Crystal, Symmetry, System, Theory, Remark, Result, experiment
(11-20)-oriented InGaAlAs3 surface, P3m1, 10.3 Å film, revPBE, -, E_vac − E_CBM 3.82 eV, -
alpha-silicon nitride, -, -, SCAN, doubtful: it includes the strain energy of another functional's geometry, enthalpy of formation -1.34 eV/atom, formation enthalpy = -828.9 kJ/mol (α)
hcp Al, P63/mmc, "(10-10) surface, 19.7 Å film", EAM (force field), -, surface energy 0.90 J/m², Al (Fm-3m): mean surface energy = 1.14 J/m² (in ultra high vacuum or helium)
Sn3S2Se4, Cm, "nanosheet, 2 layers", r2SCAN+D3(BJ), -, computed E_g^dir 1.008 eV, -